First-principles data

formula & symmetry & case & method & remark & result \\
\hline
Bi4ZnO9 & P2/c & - & r2SCAN & - & pressure coefficient of the band gap dE_g/dP 28.0 meV/GPa; calculated band gap volume deformation potential -2.35 eV; calculated V(∂Eg^dir/∂V) -2.41 eV; K 84.1 GPa \\
K4Mn2O7 & C2/m & - & r2SCAN+U & - & hole effective mass along a direction 9° from [101] 5.6 m₀; hole effective mass along b 9.6 m₀; hole effective mass along a direction 12° from [10−1] 19 m₀ \\
Sc6In2B & Fm-3m & - & r2SCAN & - & interband part of Im ε(ω) at a photon energy of 0.5 eV 38; interband part of Im ε(ω) at a photon energy of 0.75 eV 19; interband part of Im ε(ω) at a photon energy of 1 eV 28; interband part of Im ε(ω) at a photon energy of 1.25 eV 28; interband part of Im ε(ω) at a photon energy of 1.5 eV 25; interband part of Im ε(ω) at a photon energy of 2 eV 14 \\
BaNi2In2 & C2/m & - & r2SCAN & - & interband part of Im ε(ω) at a photon energy of 0.5 eV 64; interband part of Im ε(ω) at a photon energy of 0.75 eV 47; interband part of Im ε(ω) at a photon energy of 1 eV 31; interband part of Im ε(ω) at a photon energy of 1.25 eV 25; interband part of Im ε(ω) at a photon energy of 1.5 eV 18; interband part of Im ε(ω) at a photon energy of 2 eV 14 \\
Ac3Re2O10 & C2/m & - & r2SCAN & - & E_hull 0.0 meV/atom; cohesion energy 6.47 eV per atom; ρ 9.45 g/cm³; spin-orbit-corrected formation energy per atom -2.855 eV per atom \\
Sr3LuRhO6 & R-3c & - & r2SCAN shifted to the HSE06 gap & - & direct absorption onset at α = 1 μm⁻¹ 4.27 eV; calculated absorption onset relative to the band gap 0.18 eV; direct absorption onset at α = 10 μm⁻¹ 4.39 eV; α_direct at λ = 589 nm 0.00 per μm; ideal PCE at 0.5 μm absorber thickness (direct transitions only) 0.0 % \\
La2MnRh3Sn4 & P-4m2 & 119Sn Mössbauer spectrum & r2SCAN & - & average Mössbauer isomer shift (IS) referenced to CaSnO3 or SnO2 1.67 mm/s \\
CaBiS2Cl & C2/m & - & r2SCAN+rVV10 & - & splitting of the top two valence bands 0.28 eV \\
BiN2F5 & Immm & - & r2SCAN+rVV10 & - & NN N–N separation 1.09 Å; nearest-neighbour Bi–F distance 1.96 Å \\
Zr2AuAl2 & C2/m & - & r2SCAN & - & Drude plasma frequency 3.03 eV; Fermi-surface rms average of vF 4.10 ×10⁵ m/s; resistivity–mean free path product (ρλ) 22.7 ×10⁻¹⁶ Ω m²; smallest principal plasma frequency 2.75 eV; maximum plasma frequency 3.50 eV; electrical resistivity times electron mean free path (ρ·λ) for transport along the best axis 17.3 ×10⁻¹⁶ Ω m² \\
Ba3Zn4Ga4 & Immm & - & r2SCAN & - & average QTAIM charge of Ba 1.21 e; average QTAIM charge of Zn -0.29 e; average QTAIM charge of Ga -0.62 e \\
ScMnNi4 & F-43m & - & r2SCAN & - & net spin moment 0.94 μB per atom \\
Ti3C2N & Immm & - & r2SCAN & - & mean interband ε″ (800–2500 nm) 9.1 \\
C14H28Cu2O20 & P-1 & - & HSE06 & - & maximum magnitude of the atomic-sphere moment μ(Cu) 0.79 μ_B \\
Sr2AgGa & P2_1/m & - & r2SCAN & - & real part of the dielectric function at 633 nm -5.0; Im(ε) at 633 nm 9.7 \\
InIrO4 & P21/c & 193Ir Mössbauer spectrum & r2SCAN & - & Ir Mössbauer isomer shift with respect to iridium metal -0.18 mm/s \\
CaTi(PO4)2 & C2/c & - & r2SCAN & - & E_hull 5 meV/atom; cohesion energy 5.95 eV per atom; ρ 3.17 g/cm³ \\
Fe2CuAl3 & P4/mmm & - & r2SCAN & - & ρ 5.74 g/cm³ \\
Na3MnNp2N6 & C2/m & - & r2SCAN & - & absolute value of the spin moment μS at the Mn site (SOC included) 3.32 μ_B; absolute value of the spin moment μS at the Np site (SOC included) 0.98 μ_B \\
Sc4Sb2O & I4/mmm & - & r2SCAN & - & unscreened Drude plasma energy 2.65 eV; lowest unscreened intraband plasma energy over electric-field directions 1.95 eV; position of the lowest plasmon resonance 15.80 eV; solar absorptance at zero transmittance 55 %; fraction of daylight transmitted by a 10-nm-thick film 51 %; hyperbolic spectral bandwidth Δ(ħω) 0.00 eV \\
Zr4Au3In & P4/mmm & - & r2SCAN & - & Zr 4d electron count per atom (filled states) 3.1; occupied Zr 4d band center relative to the Fermi level -1.96 eV; Au 5d electron count per atom (filled states) 9.5; occupied Au 5d band center relative to the Fermi level -5.06 eV; In 5s electron count per atom (filled states) 1.2; occupied In 5s band center relative to the Fermi level -6.08 eV \\
Na2CN2 & C2/m & - & r2SCAN & - & elastic constant C46 -0.3 GPa \\
Pd2SnGe & Pmn21 & - & r2SCAN & - & ρ × λ (worst axis) 21.2 ×10⁻¹⁶ Ω m² \\
SmAsTe & Pnma & - & r2SCAN+rVV10 & 4f levels left out & pressure coefficient of the band gap dE_g/dP -1.8 meV/GPa; calculated band gap volume deformation potential 0.12 eV; calculated V(∂Eg^dir/∂V) -0.39 eV; K 70.3 GPa \\